Calculated properties

GGA-PBEsol run on InGaAlAs3 (indium gallium aluminum arsenide) [Pmm2], +1.5% [001] uniaxial strain, lateral dimensions fixed finished: hole effective mass m_h* harmonically averaged over directions = 0.075 m₀